First-principles data

[r2SCAN-D4//PBE0-D3(BJ)] the gas-phase reaction CH3NC(CH3)NCH2 → CH3NCCH2 + CH2NH (remark: the same calculation in ωB97M-V missed its lab check on main-group barriers): ΔH‡ at 298 K for one step = 276.0 kJ/mol
[ωB97M(2)//PBE0-D3(BJ)] the gas-phase reaction SnH3(OEt) → SnH2 + EtOH (remark: not checked against measurements): enthalpy of activation, ΔH‡, at T = 298 K for one step = 198.0 kJ/mol
[r2SCAN-D4//ωB97X-D3(BJ)] the gas-phase reaction Al(CH3CH(CH3)O)(CH3)2 + Si(NH2)4 → Al(CH3CH(CH3)O)(CH3)(NH2) + Si(CH3)(NH2)3, second reactant: a molecular model of an amino group; surface modeled: silicon nitride (remark: not checked against measurements; another of the model's groups binds in the highest saddle, which may lie too low): enthalpic barrier at 298 K from infinitely separated reactants along the singlet reaction path = 24.7 kJ/mol
[r2SCAN-D4//PBE0-D3(BJ)] gas-phase reaction InMe2(NiPr2) → InMe2(NHiPr) + propene (remark: not checked against measurements): enthalpy of activation, ΔH‡, at T = 298 K for one step = 254.5 kJ/mol
[ωB97M-V//PBE0-D3(BJ)] gas-phase reaction TaMe5 + NH3 → TaMe4(NH2) + CH4 (remark: not checked against measurements; the barrier from the reactants' complex may be much higher): ΔH^‡ at 298 K for one step, referenced to isolated reactants = 35.2 kJ/mol, Δ‡G (one step, 298 K, 1 bar, from separated reactants) = 84 kJ/mol, Δ‡G (one step, 500 K, 1 bar, from separated reactants) = 115 kJ/mol, Δ‡G (one step, 700 K, 1 bar, from separated reactants) = 145 kJ/mol
[CCSD(T)//PBE0-D3(BJ)] the gas-phase reaction TaO(OiPr)3 → Ta(O)H(OiPr)2 + Me2CO (remark: not checked against measurements; the saddle lies below the separated products): enthalpy of activation, ΔH‡, at T = 298 K for one step = 189.6 kJ/mol
[r2SCAN-D4//PBE0-D3(BJ)] gas-phase reaction Si(nPr)(OMe)3 + H2O → Si(OH)(OMe)3 + C3H8 (remark: not checked against measurements; the barrier from the reactants' complex may be much higher): ΔH^‡ at 298 K for one step, referenced to isolated reactants = 144.9 kJ/mol
[r2SCAN-D4//PBE0-D3(BJ)] gas-phase reaction SnH3Cl → SnH2 + HCl (remark: not checked against measurements): enthalpy of activation, ΔH‡, at T = 298 K for one step = 179.2 kJ/mol